Computed values

| crystal | system | method | remark | result |
|---|---|---|---|---|
| amorphous In-Ga-Zn oxide (In:Ga:Zn = 5:1:6) | H on metal at interstitial H (charge -1) | LAK on r²SCAN geometries | such values missed their lab check, which had only other elements; a learned potential made the glass; some sites include a lasting rearrangement of the glass; most sites probably have a lower form | size of the quadrupole coupling C_Q of ²H (mean over the 3 sites where it's bonded to 1 In and 2 Zn) 0.059 MHz; size of the quadrupole coupling C_Q of ²H (mean over the 6 sites where it's bonded to 2 Zn) 0.054 MHz |
| amorphous In-Zn oxide (In:Zn = 1:3) | hydroxyl's H at interstitial H (charge +1) | r2SCAN meta-GGA | such values missed their lab check, which had only other elements; a learned potential made the glass; some sites include a lasting rearrangement of the glass | size of the quadrupole coupling C_Q of ²H (mean over the 8 sites where its O is bonded to 1 In and 2 Zn) 0.237 MHz; size of the quadrupole coupling C_Q of ²H (mean over the 12 sites where its O is bonded to 3 Zn) 0.218 MHz |
| amorphous In-Zn oxide (In:Zn = 1:5) | H on metal at interstitial H (charge -1) | r2SCAN meta-GGA | such values missed their lab check, which had only other elements; a learned potential made the glass; some sites aren't minima in HSE06; some sites include a lasting rearrangement of the glass; most sites probably have a lower form | size of the quadrupole coupling C_Q of ²H (mean over 24 sites) 0.058 MHz; size of the quadrupole coupling C_Q of ²H (lowest of 24 sites) 0.045 MHz; size of the quadrupole coupling C_Q of ²H (highest of 24 sites) 0.077 MHz; scatter (1σ) of the size of the quadrupole coupling C_Q of ²H (over 24 sites) 0.010 MHz; size of the quadrupole coupling C_Q of ²H (mean over the 4 sites where it's bonded to 1 In and 1 Zn) 0.058 MHz; size of the quadrupole coupling C_Q of ²H (mean over the 12 sites where it's bonded to 2 Zn) 0.058 MHz |
| amorphous In-Ga-Zn-O (In:Ga:Zn = 2:1:1) | H on metal at an O vacancy holding one H (charge -1; with two electrons trapped on metals) | HSE06 on r²SCAN geometries | such values missed their lab check, which had only other elements; a learned potential made the glass; most sites may ionize in a larger cell; some sites aren't minima in HSE06; some sites include a lasting rearrangement of the glass; most sites are probably less stable than at charge +1 | size of the quadrupole coupling C_Q of ²H (mean over the 5 sites where it's bonded to 1 In and 1 Ga) 0.069 MHz; size of the quadrupole coupling C_Q of ²H (mean over the 7 sites where it's bonded to 1 In and 1 Zn) 0.061 MHz; size of the quadrupole coupling C_Q of ²H (mean over the 3 sites where it's bonded to 1 In and 2 Zn) 0.042 MHz |
| amorphous GaZnO_x (Ga/Zn = 1/2) | H on metal at an O vacancy holding two H (charge 0) | r2SCAN meta-GGA | such values missed their lab check, which had only other elements; a learned potential made the glass; some sites include a lasting rearrangement of the glass | size of the quadrupole coupling C_Q of ²H (mean over 14 sites) 0.066 MHz; size of the quadrupole coupling C_Q of ²H (lowest of 14 sites) 0.042 MHz; size of the quadrupole coupling C_Q of ²H (highest of 14 sites) 0.100 MHz; scatter (1σ) of the size of the quadrupole coupling C_Q of ²H (over 14 sites) 0.018 MHz; size of the quadrupole coupling C_Q of ²H (mean over the 6 sites where it's bonded to 1 Ga and 1 Zn) 0.077 MHz; size of the quadrupole coupling C_Q of ²H (mean over the 5 sites where it's bonded to 2 Zn) 0.051 MHz |
| amorphous In-Ga-Zn-O (In:Ga:Zn = 3:2:1) | hydroxyl's H at interstitial H (charge +1) | LAK on r²SCAN geometries | such values missed their lab check, which had only other elements; a learned potential made the glass; some sites include a lasting rearrangement of the glass | size of the quadrupole coupling C_Q of ²H (mean over the 8 sites where its O is bonded to 2 In and 1 Ga) 0.232 MHz; size of the quadrupole coupling C_Q of ²H (mean over the 4 sites where its O is bonded to 2 In and 1 Zn) 0.243 MHz; size of the quadrupole coupling C_Q of ²H (mean over the 5 sites where its O is bonded to 1 In and 1 Ga) 0.195 MHz |